[DFT-r2SCAN] TiWPt2Si2 in P21/m: average nearest-neighbor distance at the 4-coordinate Pt site = 2.424 Å